Simulation summary

cubic BaNbO₃ by anisotropic Eliashberg theory in r²SCAN => T_c (anisotropic Eliashberg, r2SCAN) 0.0 K
Li₂RhIn (space group F4̄3m) by anisotropic Eliashberg theory in r²SCAN => T_c (anisotropic Eliashberg, r2SCAN) 0.0 K
C15 LaRh₂ (space group Fd3̄m) by anisotropic Eliashberg theory in r²SCAN => T_c (anisotropic Eliashberg, r2SCAN) 0.0 K
LiZrRuSn (space group F4̄3m) by anisotropic Eliashberg theory in r²SCAN => T_c (anisotropic Eliashberg, r2SCAN) 10.5 K
MoSi2-type Zr₂Pd (space group I4/mmm) by anisotropic Eliashberg theory in r²SCAN => T_c (anisotropic Eliashberg, r2SCAN) 0.5 K
Zr4Ni3AuPb4 (space group P-43m) by anisotropic Eliashberg theory in r²SCAN => T_c (anisotropic Eliashberg, r2SCAN) 0.0 K
CsCl-type RhBe by anisotropic Eliashberg theory in r²SCAN => T_c (anisotropic Eliashberg, r2SCAN) 0.6 K
rock-salt NbC by anisotropic Eliashberg theory in r²SCAN => T_c (anisotropic Eliashberg, r2SCAN) 16.8 K; vs experiment: superconducting temperature 12 K (NaCl type, 0.5-3% vacancies)
YPdSi₃ (space group I4mm) by anisotropic Eliashberg theory in r²SCAN => T_c (anisotropic Eliashberg, r2SCAN) 7.6 K
LiAgB₂ (space group R3m) by anisotropic Eliashberg theory in r²SCAN => T_c (anisotropic Eliashberg, r2SCAN) 47.0 K
ZrBeB (space group P6̄m2) by anisotropic Eliashberg theory in r²SCAN => T_c (anisotropic Eliashberg, r2SCAN) 0.9 K